Computed values

formula & space group & system & functional & remark & result & experimental value \\
\hline
CaGe2P2 & R-3m & point defect Sn_{Ge}, 1 out of 14 & rVV10 & - & substitution energy -0.13 eV & - \\
Mo3Ni & Pm-3n & neutral Mo vacancy, 32-atom cell, Mo-rich & PBEsol & - & formation energy 2.82 eV & - \\
Hf4AuS8 & F-43m & (001) surface, 5.2 Å film & r2SCAN & doubtful: it includes the strain energy of another functional's geometry & surface energy 0.55 J/m2 & - \\
Cs2VF6 & Fm-3m & - & LDA+U & - & largest spin moment on one atom 1.031 μB & - \\
Pt3Cu4 & C2/m & (100) surface plane, 10.4-Å-thick slab & EAM (force field) & - & surface energy 2.31 J/m2 & - \\
Sn4Cd5PbSe2Te8 & Amm2 & - & PET-OMAD-S (machine-learned potential) & doubtful: the cell and its end members may not have kept one structure & energy of mixing from Sn2Pb3SeTe4 and Sn2Cd3SeTe4 in the I4/mmm structure 9.575 meV/atom & - \\
CsAuTeSe2 & C2/c & (001) surface plane, 10.9-Å-thick slab & r2SCAN & - & ionization potential 5.10 eV & - \\
Y6Rh5Ga & Immm & (001) surface, 14.5 Å film & vdW-DF-C09 & doubtful & density of states within about 0.2 eV of the Fermi level 0.691 states/eV per atom & - \\
infinite-layer SrCuO2 & P4/mmm & point defect Fe_{Cu}, 1 out of 8 & r2SCAN & - & spin polarisation near the Fermi level 34.63 %; net spin moment of the cell 2.91 μB; largest spin moment on one atom 2.924 μB & - \\
Sr2GeO4 (strontium orthogermanate) & P2_1/c & point defect Ru_{Ge}, 1 out of 4 & PBEsol & - & lattice constant a 5.779 Å; lattice constant b 7.138 Å; lattice constant c 11.31 Å; mean distance from the doped site to its 4 nearest neighbours 1.893 Å; change in volume per atom -0.137 % & - \\
ilmenite-type zinc metatitanate & - & point defect Y_{Ti}, 1 out of 8 & HSE06 & - & theoretical widest gap near the Fermi level 4.255 eV; theoretical gap between filled and empty levels 0.000 eV; net spin moment of the cell 1 μB; largest spin moment on one atom 0.123 μB & undoped ZnTiO3 (R-3): band gap 3.06 eV \\
Sc5As4Se & Immm & neutral point defect O_{i}, 30 atoms/cell & LDA & - & density of states within about 0.4 eV of the Fermi level 0.172 states/eV per atom & - \\
famatinite-type Cu3SbSe4 & - & point defect Te_{Cu} (site 2 of 2), 1 out of 12 & N12 & - & density of states within about 0.4 eV of the Fermi level 0.481 states/eV per atom & - \\
Ti3CrN4 & Pmmm & neutral N vacancy (site 3 of 3), 32-atom cell & HSE06 & - & largest spin moment on one atom 2.555 μB & - \\
Nb2Pt & I4/mcm & (101) surface plane, 12.0-Å-thick slab & MS1 & - & work function 4.28 eV & - \\
Rb3AuSn4 & Pmmn & (100) surface plane, 10.6-Å-thick slab & LDA & - & ionization potential 3.20 eV & - \\